Simulation summary

Compound, Symmetry, Method, Density [g/cm³], Energy above competing phases [meV/atom], States at Fermi level [per eV per atom]
V3Ni2Si, Fd-3m, PBEsol, 6.82, 108, 1.29